r2SCAN shifted to the HSE06 gap predicts that BaSn2F11 (Cmmm) has an onset of direct absorption at 1 per μm of 4.95 eV, a theoretical onset above band gap of 0.54 eV, an onset of direct absorption at 10 per μm of 6.18 eV, a direct absorption at 589 nm of 0.00 per μm and an efficiency of an ideal solar cell 0.5 μm thick by direct absorption of 0.0 %. r2SCAN+rVV10 shifted to the HSE06 gap gives C₇H₈O₃ (P-1) an onset of direct absorption at 1 per μm of 4.18 eV, a theoretical onset above band gap of 0.02 eV, an onset of direct absorption at 10 per μm of 4.20 eV, a direct absorption at 589 nm of 0.00 per μm and an efficiency of an ideal solar cell 0.5 μm thick by direct absorption of 0.0 %. r2SCAN+rVV10 shifted to the HSE06 gap gives Na₃BiO(OH)₄·2H₂O (P-1) an onset of direct absorption at 1 per μm of 5.49 eV, a theoretical onset above band gap of 0.08 eV, an onset of direct absorption at 10 per μm of 5.64 eV, a direct absorption at 589 nm of 0.00 per μm and an efficiency of an ideal solar cell 0.5 μm thick by direct absorption of 0.0 %. r2SCAN+rVV10 shifted to the HSE06 gap predicts that ordered Cs₀.₂K₀.₈I (Immm) has an onset of direct absorption at 1 per μm of 4.96 eV, a theoretical onset above band gap of 0.03 eV, an onset of direct absorption at 10 per μm of 5.66 eV, a direct absorption at 589 nm of 0.00 per μm and an efficiency of an ideal solar cell 0.5 μm thick by direct absorption of 0.0 %. r2SCAN shifted to the HSE06 gap gives CaCeF₈Na₂ (I-4m2) an onset of direct absorption at 1 per μm of 4.87 eV, a theoretical onset above band gap of 0.13 eV, an onset of direct absorption at 10 per μm of 5.05 eV, a direct absorption at 589 nm of 0.00 per μm and an efficiency of an ideal solar cell 0.5 μm thick by direct absorption of 0.0 %. r2SCAN shifted to the HSE06 gap gives InNaS₂ (R-3m) an onset of direct absorption at 1 per μm of 3.44 eV, a theoretical onset above band gap of 0.64 eV, an onset of direct absorption at 10 per μm of 4.10 eV, a direct absorption at 589 nm of 0.00 per μm and an efficiency of an ideal solar cell 0.5 μm thick by direct absorption of 1.6 %. r2SCAN+rVV10 shifted to the HSE06 gap gives C₁₄H₁₁NO₄S (P-1) an onset of direct absorption at 1 per μm of 4.31 eV, a theoretical onset above band gap of 0.99 eV, an onset of direct absorption at 10 per μm of 4.69 eV, a direct absorption at 589 nm of 0.00 per μm and an efficiency of an ideal solar cell 0.5 μm thick by direct absorption of 0.4 %. r2SCAN+rVV10 shifted to the HSE06 gap gives Br₄GdH₂Sc (P-6m2) an onset of direct absorption at 1 per μm of 3.72 eV, a theoretical onset above band gap of 0.00 eV, an onset of direct absorption at 10 per μm of 3.73 eV, a direct absorption at 589 nm of 0.00 per μm and an efficiency of an ideal solar cell 0.5 μm thick by direct absorption of 0.5 %.